Computed values

We ran PBEsol on r2SCAN geometries on an extra B atom in amorphous Ni55W45 (relaxed from the largest voids, mean over sites) (remark: the same calculation in r2SCAN missed its lab check; a learned potential made the glass; single hops understate the barrier to diffusion) and found that its lowest single-hop migration barrier is 1.36 eV.
We ran rev-vdW-DF2//r2SCAN+rVV10 on the reaction 1/2 N2(g) → N(surface) on initially bare Ru(10-10), after adsorbing 4.4 N per nm² (0.92 nm² cell) (remark: r2SCAN+rVV10 missed its lab check; r2SCAN+rVV10's magnetism here may be an artefact) and found that its mean energy of reaction for building up this coverage from zero is -0.79 eV and its ΔE$_{r}$ averaged over the coverage interval starting at 2.2 nm⁻² and ending at this coverage is -0.82 eV.
We ran PBEsol on r2SCAN geometries on Ta on Al's site in OsAl (Pm-3m) (rich limits set by the pure elements or spontaneous vacancies, ignoring other compounds) (remark: not checked against measurements) and found that its dissolution energy of Ta from bulk Ta (Os-rich) is -1.34 eV and its dissolution energy of Ta from bulk Ta (Al-rich) is -0.63 eV.
We ran HSE06 ΔSCF on r2SCAN+rVV10 geometries on a B atom (in BH3; bonded to 3 H, and to C and Si of the surface) of reacted BH3 (turned into CH6B (with CH3 from the slab, on Si)) on silylated SiO$_{2}$ (α-cristobalite, (101) face) with 2.4 –OSi(CH₃)₃ and 2.4 residual OH per nm² (adsorbate coverage of 0.61 per nm²) (remark: its lab check passed, but had no case like this; one of several forms of this termination; other products may be lower) and found that its binding energy E$_{b}$ of the boron 1s level with respect to the vacuum level of the surface without adsorbates (calibrated to one measured line) is 193.94 eV.
We ran DFT (r2SCAN) on an O atom (bonded to 3 In and 1 Zn; 3.15 Å from the defect) at an O vacancy (charge +2; the missing O was bonded to 1 In and 2 Zn; nearest metals In at 2.2 Å, Zn at 2.3 Å, Zn at 2.5 Å, In at 3.2 Å and In at 3.7 Å) in amorphous In-Zn oxide (In:Zn = 5:1) (remark: not checked against measurements; a learned potential made the glass; without the cell's charged background, about 0.2 eV higher per unit of positive charge; with the core hole its sign may differ) and found that its O 1s binding energy shift in the initial-state approximation, relative to the O mean in the pristine film is 0.12 eV and its initial-state O 1s core-level binding energy shift relative to the same atom in the defect-free structure is 0.00 eV.
When a 2-atom W cluster on Si(100)-(2×1), with one NH2 and one H on each dimer, and every NH2 on the same side of the row (lowest form found, including any reaction with the surface) is calculated with DFT (PBEsol) (remark: the same calculation in r2SCAN+rVV10 missed its lab check; an atom lies within the surface; may include a change of the surface itself; the lowest form lies wholly beneath the top layer; it reacts with the surface, and a lower structure may well be missing), the energy released per atom when isolated adatoms aggregate into the cluster (positive if exothermic) is 0.83 eV.
When the reaction Rh(acac)(cod)* → Rh(cod)* + acac* on Rh(111) precovered with 5.7 CO per nm² (1.57 nm² cell, acac: acetylacetonate, cod: 1,5-cyclooctadiene) is calculated with optB88-vdW//rev-vdW-DF2 (remark: the same calculation in rev-vdW-DF2 missed its lab check on clean surfaces' barriers; DFT didn't follow the whole path), the transition-state energy relative to the adsorbed reactant is 0.40 eV and the E$_{TS}$ − E(gas-phase reactant) is -2.73 eV.
We ran PBEsol + non-self-consistent spin-orbit coupling on rescaled r2SCAN geometries on a free-standing [100] nanowire (d = 0.96 nm) of Al$_{2}$Au (Fm$\bar{3}$m) (Al$_{16}$Au$_{8}$ per period, 24 atoms in total) and found that its Fermi-level DOS per atom is 0.253 states/(eV atom).
We ran r2SCAN on HSE06 geometries on O incorporated on the N sublattice adjacent to O incorporated on the N sublattice ($\mathrm{O_{N}}$–$\mathrm{O_{N}}$) in AlN (spin-1/2 center with charge +1, near-Cs symmetry) (remark: this charge is never the stable one) and found that its combined contribution of all aluminum atoms to the net spin magnetisation is 0.57 electrons, its combined contribution of all nitrogen atoms to the net spin magnetisation is 0.24 electrons and its combined contribution of all oxygen atoms to the net spin magnetisation is 0.19 electrons.
We ran HSE06 ΔSCF on r2SCAN+rVV10 geometries on a C atom (bonded to 2 H, C and S) of intact adsorbed EtSH on fluorinated (001) surface of monoclinic HfO$_{2}$ with a bridging F coverage of 7.6 nm⁻² (adsorbate coverage of 0.95 per nm²) (remark: not checked against measurements; one of several forms of this termination; the surface is metastable, as it has a lower form) and found that its C 1s binding energy shift referenced to C bonded to 2 H, C and S in gaseous ethanethiol is -0.28 eV.
We ran HSE06 on r2SCAN+rVV10 geometries on an (010)-oriented 180° domain boundary in polar orthorhombic ZrO$_{2}$, space group Pca2_1 (no reversal of the tetragonal pattern, no shift of the polar layers, a strained 0% and b strained +3% in the plane normal to the polar axis) (remark: not checked against measurements) and found that its E$_{m}$ of the whole wall for one step, with O retained in its cation tetrahedron is 6.1 mJ/m².
We ran DFT (r2SCAN) on Te incorporated on the O sublattice ($\mathrm{Te_{O}}$) in β-Ga$_{2}$O$_{3}$ (C2/m) (charge +2, on the O site with 3 Ga at 1.84 to 1.94 Å, atom: Te with 1 O at 2.04 Å and 4 Ga at 2.53 to 3.11 Å, part of the defect) and found that its net Bader charge on Te in the ground state is 0.25 e.